Within HSE06 on r2SCAN geometries, a Ga atom (neighbours O at 1.83, 1.91 and 1.93 Å; nearest metal Ga at 3.02 Å; 2.03 Å from the defect) with the most spin in its sphere at an O vacancy holding one H (charge 0; as H on metal; the missing O was bonded to 1 Ga and 3 Zn; nearest metals Ga at 2.0 Å, Zn at 2.0 Å, Zn at 2.3 Å, Zn at 2.6 Å and Ga at 3.5 Å) in a-GaZnO (Ga:Zn = 1:2) (remark: a learned potential made the glass; this form is never the stable one in HSE06) is found to have a net s spin on the atom (in its PAW sphere) of 0.165 electrons, a net p spin on the atom (in its PAW sphere) of 0.114 electrons and a net d spin on the atom (in its PAW sphere) of 0.007 electrons.
Within LAK on r2SCAN geometries, an O atom (neighbours Zn at 1.83 Å (which has 3 O), Ga at 1.85 Å (4 O), In at 2.30 Å (5 O); 2.68 Å from the defect) at an O vacancy (charge +1; the missing O was bonded to 2 In and 2 Zn; nearest metals In at 1.9 Å, In at 2.3 Å, Zn at 2.3 Å, Zn at 2.4 Å and Zn at 3.4 Å) in amorphous phase of In-Ga-Zn-O with 1:3:2 cation stoichiometry (remark: a learned potential made the glass; this form is never the stable one in HSE06) is found to have a net s spin on the atom (in its PAW sphere) of 0.013 electrons and a net p spin on the atom (in its PAW sphere) of 0.037 electrons.
An In atom (neighbours O at 2.03, 2.12, 2.13, 2.18 and 2.29 Å; nearest metal Ga at 3.13 Å; 4.57 Å from the defect) at an O vacancy holding one H (charge 0; as H on metal; the missing O was bonded to 2 In and 1 Ga; nearest metals Ga at 1.9 Å, In at 2.0 Å, In at 2.3 Å, Ga at 3.3 Å and Zn at 3.4 Å) in amorphous In-Ga-Zn oxide (In:Ga:Zn = 3:2:1) was studied in LAK on r2SCAN geometries (remark: a learned potential made the glass; it may ionize in a larger cell; this form is never the stable one in HSE06), where its net s spin on the atom (in its PAW sphere) equals 0.003 electrons, its net p spin on the atom (in its PAW sphere) equals 0.002 electrons and its net d spin on the atom (in its PAW sphere) equals 0.001 electrons.
An H atom (neighbours Zn at 1.78 Å (which has 4 O), Zn at 1.84 Å (4 O); nearest O at 2.36 and 2.58 Å) with the most spin in its sphere at an O vacancy holding two H (charge +1; as two H on metals; the missing O was bonded to 2 In, 1 Ga and 1 Zn; nearest metals Ga at 2.1 Å, In at 2.2 Å, Zn at 2.3 Å, In at 2.5 Å and Zn at 3.2 Å) in amorphous InGaZnO4 was studied in LAK on r2SCAN geometries (remark: a learned potential made the glass; the structure isn't a minimum in HSE06; this form is never the stable one in HSE06), where its net s spin on the atom (in its PAW sphere) equals 0.187 electrons.
An H atom (neighbours Ga at 1.65 Å (which has 3 O), Ga at 1.88 Å (3 O); nearest O at 2.63 and 2.76 Å) at an O vacancy holding one H (charge 0; as H on metal; the missing O was bonded to 2 Ga and 1 Zn; nearest metals Ga at 1.7 Å, Ga at 2.0 Å, Zn at 2.2 Å, Ga at 3.3 Å and Ga at 3.3 Å) in amorphous phase of In-Ga-Zn-O with 1:4:1 cation stoichiometry was studied in DFT (r2SCAN) (remark: a learned potential made the glass; it may ionize in a larger cell; this form is never the stable one in HSE06), where its net s spin on the atom (in its PAW sphere) equals 0.023 electrons.
A Zn atom (neighbours O at 1.92, 1.94, 1.97 and 2.02 Å; nearest metal Zn at 2.93 Å; 4.67 Å from the defect) at an O vacancy (charge +1; the missing O was bonded to 3 Ga; nearest metals Ga at 1.7 Å, Ga at 2.7 Å, Ga at 3.2 Å, Zn at 3.3 Å and Zn at 3.4 Å) in amorphous phase of In-Ga-Zn-O with 1:2:1 cation stoichiometry was studied in DFT (r2SCAN) (remark: a learned potential made the glass; this form is never the stable one in HSE06), where its net s spin on the atom (in its PAW sphere) equals 0.004 electrons, its net p spin on the atom (in its PAW sphere) equals 0.003 electrons and its net d spin on the atom (in its PAW sphere) equals 0.001 electrons.
Within DFT (r2SCAN), a Zn atom (neighbours O at 1.87, 1.90 and 2.03 Å; nearest metal In at 2.80 Å; 1.8 Å from the defect) at an O vacancy (charge +1; the missing O was bonded to 1 In and 2 Zn; nearest metals Zn at 1.8 Å, In at 2.0 Å, Zn at 2.3 Å, Zn at 3.4 Å and Zn at 3.5 Å) in amorphous In-Zn oxide (In:Zn = 1:1) (remark: a learned potential made the glass; this form is never the stable one in HSE06) is found to have a net s spin on the atom (in its PAW sphere) of 0.025 electrons, a net p spin on the atom (in its PAW sphere) of 0.043 electrons and a net d spin on the atom (in its PAW sphere) of 0.018 electrons.
A Ga atom (neighbours O at 1.82, 1.83, 1.87 and 1.88 Å; nearest metal Ga at 2.97 Å; 4.37 Å from the defect) at an O vacancy (charge +1; the missing O was bonded to 3 Ga; nearest metals Ga at 1.8 Å, Ga at 1.9 Å, Ga at 2.9 Å, Zn at 3.7 Å and Ga at 3.7 Å) in a-GaZnO (Ga:Zn = 5:1) was studied in LAK on r2SCAN geometries (remark: a learned potential made the glass; this form is never the stable one in HSE06), where its net s spin on the atom (in its PAW sphere) equals 0.003 electrons, its net p spin on the atom (in its PAW sphere) equals 0.003 electrons and its net d spin on the atom (in its PAW sphere) equals 0.001 electrons.
An H atom (neighbours Zn at 1.79 Å (which has 4 O), Zn at 1.90 Å (3 O), Zn at 2.21 Å (4 O); nearest O at 2.42 and 2.47 Å) with the most spin in its sphere at interstitial H (charge 0; as H on metal; nearest metals Zn at 1.8 Å, Zn at 1.9 Å, Zn at 2.2 Å, Zn at 2.6 Å and Zn at 2.8 Å) in a-GaZnO (Ga:Zn = 1:1) was studied in HSE06 on r2SCAN geometries (remark: a learned potential made the glass; the structure isn't a minimum in HSE06; this form is never the stable one in HSE06), where its net s spin on the atom (in its PAW sphere) equals 0.226 electrons.
An O atom (neighbours Zn at 1.94 Å (which has 3 O), Zn at 1.97 Å (4 O), Zn at 2.05 Å (4 O), Zn at 2.14 Å (4 O); 2.52 Å from the defect) at interstitial H (charge 0; as H on metal; nearest metals Zn at 1.7 Å, Zn at 1.7 Å, Zn at 2.4 Å, Ga at 3.0 Å and Ga at 3.3 Å) in amorphous Ga-Zn oxide (Ga:Zn = 1:5) was studied in LAK on r2SCAN geometries (remark: a learned potential made the glass; this form is never the stable one in HSE06), where its net s spin on the atom (in its PAW sphere) equals 0.005 electrons and its net p spin on the atom (in its PAW sphere) equals 0.144 electrons.
Within HSE06 on r2SCAN geometries, an O atom (neighbours Ga at 1.84 Å (which has 4 O), Ga at 1.91 Å (3 O), Ga at 1.91 Å (5 O); 2.94 Å from the defect) at an O vacancy (charge +1; the missing O was bonded to 3 Ga; nearest metals Ga at 1.7 Å, Ga at 2.3 Å, Ga at 3.1 Å, Ga at 3.3 Å and Ga at 3.6 Å) in a-Ga2O3 (remark: a learned potential made the glass; this form is never the stable one in HSE06) is found to have a net s spin on the atom (in its PAW sphere) of 0.007 electrons and a net p spin on the atom (in its PAW sphere) of 0.046 electrons.
Within DFT (r2SCAN), an In atom (neighbours O at 2.00, 2.05, 2.08 and 2.10 Å; nearest metal Ga at 3.39 Å; 3.41 Å from the defect) at interstitial H (charge 0; as H on metal; nearest metals Zn at 1.7 Å, Ga at 3.0 Å, Zn at 3.4 Å, In at 3.4 Å and In at 3.5 Å) in amorphous phase of In-Ga-Zn-O with 2:1:2 cation stoichiometry (remark: a learned potential made the glass; the structure isn't a minimum in HSE06; this form is never the stable one in HSE06) is found to have a net s spin on the atom (in its PAW sphere) of -0.001 electrons, a net p spin on the atom (in its PAW sphere) of -0.001 electrons and a net d spin on the atom (in its PAW sphere) of 0.000 electrons.